Computed values

According to HSE06, Pd on Mg's site in MgO (Fm-3m) (charge +1, spin 1/2, about D4h symmetry, nucleus: Mg with 6 O at 2.05 to 2.11 Å, 4.26 Å from the atom with the most spin, mean of 2 alike) (remark: the isotropic part lacks core polarization) has a ²⁵Mg principal hyperfine coupling constant of smallest magnitude of -3.10 MHz, a ²⁵Mg HFC principal component Aii (middle in magnitude) of -3.10 MHz and a largest-magnitude ²⁵Mg A-tensor eigenvalue of -4.70 MHz.